Compound; Space group; Case; Functional; max. atomic spin moment ms [μB]
CaNi4O8; R-3m; -; HSE; 1.697
Ca1 Co1 F6; R-3m; fixed BaCoF6 cell; HISS; 3.685
VS3; P-1; -; HSE12s; 1.387
NaRuBiSbO6; R3; -1.2% biaxial strain in the (0001) plane; HSE; 0.840